NH-terminated TiN(111) (1 ML of NH on the sites of the next N layer), C atom (bonded to 3 H and C; one of 2 alike) of intact adsorbed AlMe2(OiPr), adsorbate coverage of 1.08 per nm² by r2SCAN on r2SCAN+rVV10 geometries (remark: an idealized termination; the hole is probably overscreened in this small cell) -> final-state Bader charge of C, including the core-hole charge -1.12 e, Bader electrons gained by the adsorbate upon core-hole creation (overestimates the charge transfer) 0.37
am-SiO2 with a surface OH concentration of 4.1 per nm², C atom (bonded to H and 2 C; one of 4 alike) of intact adsorbed MgCp2, adsorbate coverage of 0.69 per nm² by r2SCAN on r2SCAN+rVV10 geometries (remark: one small patch, and a learned potential made the glass; the surface is metastable, as it has a lower form; partly dissociated, with a bond stretched by over 18%) -> ground-state q_Bader(C) -0.15 e
bare (001) surface of monoclinic HfO2, C atom (in C3H9Si; bonded to 3 H and Si; C-Si 1.88 Å) of reacted SiHMe3 (split into C3H9Si (on Hf and O) and H (on Hf)), adsorbate coverage of 0.95 per nm² by r2SCAN on r2SCAN+rVV10 geometries (remark: the surface is metastable, as it has a lower form; other products may be lower) -> ground-state q_Bader(C) -0.83 e, final-state Bader charge of C, including the core-hole charge -1.41 e, Bader electrons gained by the adsorbate upon core-hole creation (overestimates the charge transfer) 0.16
AlN(0001) surface with three F atoms per four surface Al atoms, C atom (bonded to 2 H, O and C) of intact adsorbed EtOH, adsorbate coverage of 1.00 per nm² by r2SCAN on r2SCAN+rVV10 geometries (remark: the slab has an unscreened polarization field; a bond of the surface opens) -> ground-state q_Bader(C) 0.36 e, final-state Bader charge of C, including the core-hole charge -0.62 e, Bader electrons gained by the adsorbate upon core-hole creation (overestimates the charge transfer) 0.11
hydroxyl-terminated hexagonal La2O3(0001) with a surface OH density of 10.0 nm⁻², C atom (bonded to O and 2 C, and to O of the surface) of intact adsorbed hexafluoroacetylacetone (enol), adsorbate coverage of 0.83 per nm² by r2SCAN on r2SCAN+rVV10 geometries (remark: one of several forms of this termination; the surface is metastable, as it has a lower form; a bond of the surface opens; a little less sure, as it converged slowly) -> final-state Bader charge of C, including the core-hole charge 0.02 e, Bader electrons gained by the adsorbate upon core-hole creation (overestimates the charge transfer) 0.65
clean Cu(111) surface, C atom (bonded to 3 H and C; one of 2 alike) of intact adsorbed ZnEt2, adsorbate coverage of 0.67 per nm² by r2SCAN on r2SCAN+rVV10 geometries (remark: at best metastable, as a reacted form is lower) -> ground-state q_Bader(C) -0.04 e, final-state Bader charge of C, including the core-hole charge -1.08 e, Bader electrons gained by the adsorbate upon core-hole creation (overestimates the charge transfer) 0.40
clean Ru(0001) surface, C atom (bonded to H and 2 C, and to Ru of the surface; one of 4 alike) of intact adsorbed HfCp2Cl2, adsorbate coverage of 0.99 per nm² by r2SCAN on r2SCAN+rVV10 geometries (remark: partly dissociated, with a bond stretched by over 18%) -> ground-state q_Bader(C) -0.12 e, final-state Bader charge of C, including the core-hole charge -1.22 e, Bader electrons gained by the adsorbate upon core-hole creation (overestimates the charge transfer) 0.88, full span of initial-state C 1s XPS shifts within the set of like atoms (highest − lowest) 0.58 eV
(2×1)-reconstructed Si(100) surface with each dimer atom capped by one F, C atom (in C6H18N3Sn; bonded to 3 H and N; one of 6 alike) of reacted Sn(NMe2)4 (split into C6H18FN3Sn (with F from the slab, with no bond to the surface) and C2H6N (on Si)), adsorbate coverage of 0.85 per nm² by r2SCAN on r2SCAN+rVV10 geometries (remark: other products may be lower) -> ground-state q_Bader(C) 0.43 e, final-state Bader charge of C, including the core-hole charge -0.75 e, Bader electrons gained by the adsorbate upon core-hole creation (overestimates the charge transfer) 0.11, full span of initial-state C 1s XPS shifts within the set of like atoms (highest − lowest) 0.23 eV
ZrO2(001) (monoclinic, hydroxylated, bridging OH at 7.5 nm⁻²), C atom (in C9H24N3Zr; bonded to 3 H and N; one of 3 alike) of the adsorbed product of the step O-H* + Zr(NEtMe)4 → O-Zr(NEtMe)3* + HNEtMe, adsorbate coverage of 0.93 per nm² by r2SCAN on r2SCAN+rVV10 geometries (remark: the product may have lower forms) -> ground-state q_Bader(C) 0.39 e, final-state Bader charge of C, including the core-hole charge -0.79 e, Bader electrons gained by the adsorbate upon core-hole creation (overestimates the charge transfer) 0.12, full span of initial-state C 1s XPS shifts within the set of like atoms (highest − lowest) 0.27 eV
clean W(110) surface, C atom (bonded to 3 H and C; one of 3 alike) of intact adsorbed NEt3, adsorbate coverage of 0.88 per nm² by r2SCAN on r2SCAN+rVV10 geometries -> ground-state q_Bader(C) -0.03 e, full span of initial-state C 1s XPS shifts within the set of like atoms (highest − lowest) 0.11 eV
clean Pd(111) surface, C atom (in C6H14NSi; bonded to H, N and 2 C; one of 2 alike) of reacted SiH3(NiPr2) (split into C6H14NSi (on Pd) and 3 × H (on Pd)), adsorbate coverage of 0.95 per nm² by r2SCAN on r2SCAN+rVV10 geometries (remark: other products may be lower; the hole is probably overscreened in this small cell; a charge-transfer final state, so the main line may lie higher) -> final-state Bader charge of C, including the core-hole charge -0.72 e, Bader electrons gained by the adsorbate upon core-hole creation (overestimates the charge transfer) 0.54
hydroxyl-terminated α-Al2O3(0001) at a bridging OH coverage of 15.3 nm⁻², C atom (bonded to H, O and 2 C; one of 3 alike) of intact adsorbed Al(OiPr)3, adsorbate coverage of 0.73 per nm² by r2SCAN on r2SCAN+rVV10 geometries -> ground-state q_Bader(C) 0.60 e, final-state Bader charge of C, including the core-hole charge -0.54 e, Bader electrons gained by the adsorbate upon core-hole creation (overestimates the charge transfer) 0.08, full span of initial-state C 1s XPS shifts within the set of like atoms (highest − lowest) 0.20 eV
bare β-Si3N4(10-10), C atom (bonded to 3 H and Si; C-Si 1.83 Å; one of 2 alike) of intact adsorbed SiMe3Cl, coverage 0.76 per nm² by r2SCAN on r2SCAN+rVV10 geometries (remark: at best metastable, as a reacted form is lower) -> ground-state q_Bader(C) -0.85 e, final-state Bader charge of C, including the core-hole charge -1.48 e, Bader electrons gained by the adsorbate upon core-hole creation (overestimates the charge transfer) 0.09, full span of initial-state C 1s XPS shifts within the set of like atoms (highest − lowest) 0.07 eV
bare Pt(111), C atom (in C2H5; bonded to 3 H and C; one of 2 alike) of reacted AlEt3 (split into C2H5Al (on Pt) and 2 × C2H5 (on Pt)), coverage 0.94 per nm² by r2SCAN on r2SCAN+rVV10 geometries (remark: other products may be lower) -> ground-state q_Bader(C) -0.02 e, final-state Bader charge of C, including the core-hole charge -1.12 e, Bader electrons gained by the adsorbate upon core-hole creation (overestimates the charge transfer) 0.53
bare TiO2 anatase (101) surface, C atom (bonded to 3 H and C; one of 3 alike) of intact adsorbed GaEt3, adsorbate coverage of 0.86 per nm² by r2SCAN on r2SCAN+rVV10 geometries -> ground-state q_Bader(C) -0.01 e, final-state Bader charge of C, including the core-hole charge -1.11 e, Bader electrons gained by the adsorbate upon core-hole creation (overestimates the charge transfer) 0.11, full span of initial-state C 1s XPS shifts within the set of like atoms (highest − lowest) 0.38 eV
bare Rh(111), C atom (in CH3; bonded to 3 H, and to 2 Rh of the surface) of the adsorbed product of the step AlMe3 → AlMe2* + Me*, coverage 1.01 per nm² by r2SCAN on r2SCAN+rVV10 geometries (remark: the product may have lower forms) -> ground-state q_Bader(C) -0.27 e, final-state Bader charge of C, including the core-hole charge -1.10 e, Bader electrons gained by the adsorbate upon core-hole creation (overestimates the charge transfer) 0.75
4H-SiC, substitutional Ga impurity at the Si site next to interstitial F, 4H structure, charge state 0, at the silicon site coordinated by 4 carbon atoms at 1.89 to 1.90 Å by DFT (r2SCAN) -> avg. Bader charge (2 C sites, 2.1 Å from defect center) -2.53 e, C Bader charge (one atom, 2.2 Å from the defect center) -1.54 e, C Bader charge (one atom, 2.4 Å from the defect center) -2.53 e, avg. Bader charge (2 Si sites, 2.8 Å from defect center) 2.77 e, avg. Bader charge (2 Si sites, 3.1 Å from defect center) 2.79 e, Si Bader charge (one atom, 3.2 Å from the defect center) 2.78 e
Si0.5Ge0.5(100)-(2×1), with one H on each dimer atom, C atom (in C9H17N2Zr; bonded to H, 2 C and Zr; one of 5 alike) of the adsorbed product of the step Si-H* + ZrCp(NMe2)3 → Si-Zr(C5H5)(NMe2)2* + HNMe2, coverage 0.82 per nm² by r2SCAN on r2SCAN+rVV10 geometries (remark: one random arrangement of the alloy; the product may have lower forms) -> ground-state q_Bader(C) -0.23 e, final-state Bader charge of C, including the core-hole charge -1.29 e, Bader electrons gained by the adsorbate upon core-hole creation (overestimates the charge transfer) 0.19, full span of initial-state C 1s XPS shifts within the set of like atoms (highest − lowest) 0.14 eV
clean (111) surface of Cu2O, C atom (in C3H9Si; bonded to 3 H and Si; one of 3 alike) of reacted SiHMe3 (split into C3H9Si (on O) and OH (with O from the slab, with no bond to the surface)), adsorbate coverage of 0.81 per nm² by r2SCAN on r2SCAN+rVV10 geometries (remark: another termination may be more stable; the surface is metastable, as it has a lower form; includes a rearrangement of the slab; other products may be lower) -> ground-state q_Bader(C) -0.80 e, final-state Bader charge of C, including the core-hole charge -1.43 e, Bader electrons gained by the adsorbate upon core-hole creation (overestimates the charge transfer) 0.11, full span of initial-state C 1s XPS shifts within the set of like atoms (highest − lowest) 0.18 eV
O-covered Mo(110) (0.50 ML, threefold sites, 2×1), C atom (in C13H17HfO; bonded to 3 H and C; 3.0 Å above the adsorbate-free surface's top heavy atom) of reacted Hf(MeCp)2Me(OMe) (split into C13H17HfO (on Mo and O) and CH3 (on Mo)), adsorbate coverage of 0.55 per nm² by r2SCAN on r2SCAN+rVV10 geometries (remark: other products may be lower) -> ground-state q_Bader(C) 0.07 e, final-state Bader charge of C, including the core-hole charge -1.12 e, Bader electrons gained by the adsorbate upon core-hole creation (overestimates the charge transfer) 0.39
hydroxyl-terminated beta-Ga2O3 (010) surface carrying 5.8 OH/nm² at terminal sites and 5.8 OH/nm² at bridging sites, C atom (in C2H6GaO3; bonded to 3 H and Ga) of the adsorbed product of the step O-GaMe2* + O3 → O-GaMe(OOOMe)* (earlier: GaMe3 binds at O-H and loses Me as CH4), adsorbate coverage of 0.73 per nm² by r2SCAN on r2SCAN+rVV10 geometries (remark: the product may have lower forms) -> ground-state q_Bader(C) -0.41 e, final-state Bader charge of C, including the core-hole charge -1.23 e, Bader electrons gained by the adsorbate upon core-hole creation (overestimates the charge transfer) 0.19
clean (100) surface of MgO, C atom (bonded to 3 F and C; C-F 1.33 to 1.37 Å, C-C 1.53 Å) of intact adsorbed hexafluoroacetylacetone (enol), adsorbate coverage of 0.71 per nm² by r2SCAN on r2SCAN+rVV10 geometries (remark: at best metastable, as a reacted form is lower; a bond of the surface opens; less sure, as electrons probably drifted into a level that the hole pulls down) -> final-state Bader charge of C, including the core-hole charge 0.86 e, Bader electrons gained by the adsorbate upon core-hole creation (overestimates the charge transfer) 0.14
clean (110) surface of In0.5Ga0.5As, C atom (bonded to O and 2 C) of intact adsorbed hexafluoroacetylacetone (enol), adsorbate coverage of 0.69 per nm² by r2SCAN on r2SCAN+rVV10 geometries (remark: the alloy is an ordered stand-in; less sure, as electrons probably drifted into a level that the hole pulls down) -> final-state Bader charge of C, including the core-hole charge -0.51 e, Bader electrons gained by the adsorbate upon core-hole creation (overestimates the charge transfer) 0.41
amorphous InGaZnO4 with 6.9 OH per nm², C atom (in C6H16HfN2; bonded to 3 H and C; 0.6 Å below the adsorbate-free surface's top heavy atom) of the adsorbed product of the step O-H* + O-Hf(NEtMe)3* → (O)2Hf(NEtMe)2* + HNEtMe (earlier: Hf(NEtMe)4 binds at O-H and loses NEtMe as HNEtMe), coverage 0.86 per nm² by r2SCAN on r2SCAN+rVV10 geometries (remark: one small patch, and a learned potential made the glass; the surface is metastable, as it has a lower form; the product may have lower forms) -> ground-state q_Bader(C) -0.05 e, final-state Bader charge of C, including the core-hole charge -1.15 e, Bader electrons gained by the adsorbate upon core-hole creation (overestimates the charge transfer) 0.09
Ir(111) slab with a p(2×2) array of O adatoms in threefold fcc positions (¼ monolayer), C atom (bonded to 3 H and N; one of 2 alike) of intact adsorbed SiH3(NMe2), adsorbate coverage of 0.98 per nm² by r2SCAN on r2SCAN+rVV10 geometries (remark: at best metastable, as a reacted form is lower) -> ground-state q_Bader(C) 0.24 e, final-state Bader charge of C, including the core-hole charge -0.83 e, Bader electrons gained by the adsorbate upon core-hole creation (overestimates the charge transfer) 0.35